First-principles data

According to transition-state theory on HSE06-D3(BJ)//r2SCAN+rVV10, the reaction O-H* + Ru(EtCp)2 → O-Ru(EtCp)* + EtCpH (Ru(EtCp)2 = bis(ethylcyclopentadienyl)ruthenium) at a full inhibitor layer of 1,3-diisopropylimidazol-2-ylidene (bound by IiPr + H* → C9H17N2*; 0.7 per nm²) on amorphous SiO2 with a methylated surface, used as a model of SiOCH, having 2.8 Si-CH3 and 1.4 OH per square nanometer (1.45 nm² cell, gas at 10 Pa) (remark: not checked against measurements; one patch of a glass that a learned potential made; the slab may have a lower form; with estimated vibrations) has an Arrhenius activation energy for reaction from the adsorbed state (250 °C) of 2.99 eV, a log10 of the first-order rate constant for reaction of the adsorbed species, in s⁻¹, at 250 °C of -15.6, a log10(k_rev/s⁻¹) at 250 °C of 8.6, an Arrhenius-form activation energy for release of the gaseous product from the surface at 250 °C of 1.08 eV, a log10[k_des(product) (s⁻¹)] at 250 °C of 8.8 and a log10 of the reaction probability per surface collision at 250 °C of -26.5. According to transition-state theory on ωB97M-V//r2SCAN+rVV10, the reaction N-H* + MoCp2H2 → N-MoH2(C5H5)* + CpH (MoCp2H2 = bis(cyclopentadienyl)dihydridomolybdenum) on a-Si3N4 with an areal density of 4.3 per nm² for NH2 and 4.3 per nm² for NH (1.16 nm² cell, gas at 10 Pa) (remark: r2SCAN+rVV10 missed its lab check on sticking probabilities; its edge-sharing tetrahedra may be unusually reactive; one patch of a glass that a learned potential made; the slab has a lower form) has an Arrhenius activation energy for reaction from the adsorbed state (250 °C) of 2.60 eV, a log10 of the first-order rate constant for reaction of the adsorbed species, in s⁻¹, at 250 °C of -13.4, a log10(k_rev/s⁻¹) at 250 °C of 4.2 and a log10 of the reaction probability per surface collision at 250 °C of -22.5. According to transition-state theory on r2SCAN+rVV10, the reaction C4H9S* + NH3 → BuSH + NH2* at a full inhibitor layer of butanethiol (bound by BuSH → C4H9S* + ½ H2; 5.7 per nm²) on clean Ru(0001) surface (1.57 nm² cell, gas at 10 Pa) (remark: this method missed its lab check on layers' densities and losses; a higher saddle may lie on the way; includes a rearrangement of the surface) has an Arrhenius activation energy for reaction from the adsorbed state (250 °C) of 1.21 eV, a log10 of the frequency factor for reaction of the adsorbed molecule in s⁻¹ at 250 °C of 12.9 and a log10 of the first-order rate constant for reaction of the adsorbed species, in s⁻¹, at 250 °C of 1.3.